Formula & Case & Method & Remark & Result \\
\hline
(101)-oriented alpha-cristobalite SiO2 with 4.9 Q3 Si-OH surface sites per nm² & band of the bend of OH bonded to Si (mixed with the Si-O stretch of OH bonded to Si; motion of the slab's own bonds; 2 modes per cell) at the reacting site before the step O-HfI3* + H → O-HfI2* + HI (earlier: HfI4 binds at O-H and loses I as HI), 1.6 nm² cell & DFT (PBEsol) & not checked against measurements; less sure, as it couples to atoms that were held; rough, from few k-points & IR intensity per cell summed over both in-plane directions 740 km/mol \\
β-Si3N4(0001) with 6.0 NH2 and 6.0 NH per nm² & band of the scissor of NH2 bonded to Si (3 modes per cell) at the reacting site after the step N-H* + HfBr4 → N-HfBr3* + HBr, 1.5 nm² cell & r2SCAN+rVV10 & not checked against measurements; the product may have lower forms & infrared intensity per cell for polarization perpendicular to the surface 57 km/mol \\
bare α-Al2O3(0001) & band of the rock of CH3 bonded to N (the 4th highest in wavenumber of 4 such; 5 modes per cell) at the reacting site after the step SiMe2(NMe2)2 → SiMe2(NMe2)* + NMe2*, 1.4 nm² cell & DFT (PBEsol) & not checked against measurements; other bonds also changed, which the equation doesn't show; the product may have lower forms; rough, from few k-points & IR intensity per cell summed over both in-plane directions 77 km/mol \\
amorphous InGaZnO4 with 6.9 OH per nm² & band of the In-O stretch of OH bonded to Al and In (mixed with the skeletal bend at Al bonded to two C and two O; one mode per cell) at the reacting site after the step O-H* + AlMe3 → O-AlMe2* + CH4, 1.2 nm² cell & r2SCAN+rVV10 & not checked against measurements; one small patch, and a learned potential made the glass; the product may have lower forms & infrared intensity per cell for polarization perpendicular to the surface 0.4 km/mol \\
silicon (001) (clean, 2x1 reconstruction) & band of the Ge-O stretch of OH bonded to Ge (one mode per cell) at the reacting site after the step H2O(g) → OH* + H* (at neighbouring atoms of two dimers in one row (bare Ge and bare Ge)), 2.4 nm² cell & DFT (PBEsol) & not checked against measurements; the product may have lower forms; rough, from few k-points & IR intensity per cell summed over both in-plane directions 25 km/mol \\
hydroxylated monoclinic HfO2(-111), with 2.3 terminal OH and 2.3 bridging OH per nm² & band of the skeletal bend at C bonded to two C and N (mixed with the skeletal bend at CH bonded to two C; the 2nd highest in wavenumber of 3 such; one mode per cell) at the reacting site after the step OH* + aniline → NHPh* + H2O, 1.3 nm² cell & DFT (PBEsol) & not checked against measurements; the product may have lower forms & infrared intensity per cell for polarization perpendicular to the surface 14 km/mol \\